Calculated properties

Within r²SCAN+U+rVV10, MnCs3Cl7 [P4/mbm] is found to have a 300 K effective density of valence-band states N_V of 1.7e+21 cm^-3, an energy offset ΔE to the next same-spin valence band of 0.00 eV and an energy offset to the valence-band maximum of the other spin channel of 0.01 eV.

Within r²SCAN, CrScLa2Se6 [P21/c] is found to have a 300 K effective density of valence-band states N_V of 8.1e+18 cm^-3, an energy offset ΔE to the next same-spin valence band of 0.08 eV and an energy offset to the valence-band maximum of the other spin channel of 0.03 eV.